Q: What does HSE06 (relaxed in HSE06) give for amorphous indium gallium zinc oxide (In:Ga:Zn = 5:1:6 in atomic ratio) with interstitial oxygen (at a site where it rests at charge 0 as a peroxide ion, with O bonded to In at 2.20 Å, In at 2.28 Å, In at 2.55 Å, and O bonded to In at 2.23 Å, In at 2.28 Å, Zn at 2.40 Å) (remark: a learned potential made the glass; not checked against measurements, and a related check on crystals missed; the RPA puts such levels lower in energy; one site in one model; includes a lasting rearrangement of the glass)?
A: The (0/2−) charge transition level below the CBM is 0.73 eV.

Task: estimate the CCSD(T)//ωB97X-D3(BJ) result for the insertion channel of the gas-phase SiH2 + CoCl2 reaction leading to Co(SiH2Cl)Cl (remark: the same calculation in ωB97M-V missed its lab check on transition metals' reaction enthalpies; the bond is only partly broken in the product).
Answer: enthalpy of reaction at 298 K -167.3 kJ mol⁻¹

Task: estimate the DFT (r2SCAN) result for a defect pair of a Si-on-C antisite and a C interstitial in 4H-SiC (4H polytype, charge 0, C1 symmetry, local vibrational mode: the 3rd highest of 3, mostly of atoms other than the defect's C, in a phonon gap).
Answer: squared amplitude of the normalized mass-weighted eigenvector on a Si atom 1.85 Å from the defect C 0.44, mode kinetic energy fraction on the larger contributor of 2 nearby Si atoms 0.21 and squared amplitude of the normalized mass-weighted eigenvector on a nearby Si atom (smaller value of 2 such atoms) 0.21

Task: estimate the DFT (r2SCAN) result for an O atom (bonded to 2 In and 2 Zn; 2.95 Å from the defect) at interstitial H (charge +1; as a hydroxyl; nearest metals Ga at 2.4 Å, Zn at 2.5 Å, Zn at 2.7 Å, Zn at 2.8 Å and Ga at 3.0 Å) in InGaZnO4 with an amorphous structure (remark: such values missed their lab check; a learned potential made the glass).
Answer: ¹⁷O quadrupole coupling constant (C_Q) 3.28 MHz and electric-field-gradient (EFG) asymmetry η 0.28

Task: estimate the hybrid DFT (HSE06) result for a Mg interstitial defect in zinc-blende GaAs (remark: a lower state may be missing; this method missed its lab check).
Answer: q_max (stable charge states) 2 e and lowest stable defect charge state 0.00 e

Q: What does B2GP-PLYP-D3(BJ)//ωB97X-D3(BJ) give for gaseous Nb(OMe)3 (name: trimethoxoniobium) (remark: not checked against measurements)?
A: The VIE is 5.67 eV and the IE_ad is 5.59 eV.

Task: estimate the ωB97X-D3(BJ) result for gaseous MoI3 (name: molybdenum triiodide).
Answer: net atomic charge of molybdenum in the Hirshfeld scheme 0.35 e, Hirshfeld charge q(I) per atom -0.12 e, Hirshfeld spin density on Mo 2.74 and Hirshfeld spin density on each iodine atom 0.09

Task: estimate the r2SCAN on HSE06 geometries result for interstitial F next to interstitial H in monoclinic HfO2 (space group P21/c) (charge +1, spin 1/2, about C1 symmetry, nucleus: Hf with 7 O at 2.07 to 2.20 Å, 2.17 Å from the atom with the most spin) (remark: the isotropic part lacks core polarization).
Answer: ¹⁷⁷Hf isotropic hyperfine parameter a_iso -18.7 MHz and ¹⁷⁷Hf anisotropic hyperfine parameter b (A∥ = a + 2b) -0.77 MHz

Task: estimate the ωB97X-D3(BJ) result for gaseous PF3⁻ (doublet, anion of: phosphorus trifluoride) (remark: the ion is at best metastable).
Answer: smallest phosphorus–fluorine internuclear separation (central atom to ligand) 1.639 Å, maximum centre-to-ligand P–F distance 1.783 Å, minimum F-P-F angle 86 degrees and largest ∠F–P–F 173 degrees

Q: What does hybrid DFT (HSE06) give for Chevrel-phase Mo3Se4 (r2SCAN-relaxed structure) (remark: this method found a gap on its coarse mesh, which may be false)?
A: The (ρ₀λ)_a, constant mean free path is 107 ×10⁻¹⁶ Ω m², the resistivity–mean free path product for transport along c, constant-λ approximation is 198 ×10⁻¹⁶ Ω m² and the ρ·λ (constant-MFP model, with ρ taken as 3/Tr σ) is 127 ×10⁻¹⁶ Ω m².

Q: What does DFT (r2SCAN) give for slip by 1/2[110] on (001) in Cu-Au compound Cu3Au (space group Pm-3m, no. 221) (d = 1.87 Å between the atomic planes on either side of the cut)?
A: The modulus of the Burgers vector for this slip is 2.640 Å.

Task: estimate the scalar-relativistic CCSD(T) result for an isolated pair of neutral P and La atoms (lowest electronic state found, head-on collision, by centre-of-mass energy) (remark: not checked against measurements; less sure, as one determinant describes the pair poorly).
Answer: apsis of the collision at 3 eV 1.789 Å and apsis of the collision at 10 eV 1.629 Å